When monoclinic Cd3 S3 Se1 Zn1(010) (space group Cm) (d_slab = 4.1 Å) is calculated with SevenNet-l3i5+D3(BJ) (machine-learned potential), the surface energy per unit area is 0.43 J/m².

When a neutral Cu vacancy (next to 8 Ag and 4 Cu) in Ag5Cu3 (space group Cm) (32-atom cell, Cu-rich) is calculated with HSE06 (remark: doubtful: it includes the strain energy of another functional's geometry), the formation energy is 0.79 eV.

When tellurium on the selenium site (TeSe) (site 5 of 5) in monoclinic Ge5 S1 Se5 Sn1 (space group Pm) (1-in-10 replacement) is calculated with HSE06 (remark: doubtful: it includes the strain energy of another functional's geometry), the ΔE_sub is 0.31 eV.

When a neutral phosphorus self-interstitial (P_i) in trigonal Ba1 P2 Pt2 Y1 (space group P-3m1) (24-atom supercell) is calculated with HSE06, the electronic DOS in a window of about ±0.4 eV centered on the Fermi energy is 0.262 states/eV per atom.

We ran PBEsol on monoclinic As2 Nb1(100) (space group C2/m) (d_slab = 12.2 Å) and found that its electron work function is 4.68 eV.

When Mo2GeSi3 (space group P4mm) is calculated with vdW-DF3-opt2, the electronic DOS in a window of about ±0.4 eV centered on the Fermi energy is 0.149 states/eV per atom.

When CaAgAl3 (space group I4mm) is calculated with PBEsol, the cell volume per atom is 20.2 Å3/atom.

We ran LAK on the neutral magnesium vacancy (VMg) in cubic Li2 Mg1 Si1 (space group F-43m) (64 atoms per supercell, pure elements as reference) (remark: doubtful: it includes the strain energy of another functional's geometry) and found that its formation energy is -0.49 eV.

When palladium on the copper site (PdCu) in tetragonal Cu1 Ga1 Pt2 Sr1 (space group I-4m2) (1-in-5 replacement) is calculated with PBEsol, the electronic DOS in a window of about ±0.4 eV centered on the Fermi energy is 0.438 states/eV per atom.

When orthorhombic Mg1 S4 Se1 Zn4(100) (space group Imm2) (d_slab = 5.8 Å) is calculated with PBEsol, the surface energy per unit area is 0.55 J/m².

When tetragonal Al5 Co1 Cu3 Ni1(110) (space group P4mm) (d_slab = 8.2 Å) is calculated with PBEsol, the surface energy per unit area is 1.50 J/m².

We ran HSE06 on monoclinic As2 Bi1 La4 Te1 (space group P2/m) and found that its cell volume per atom is 32.1 Å3/atom.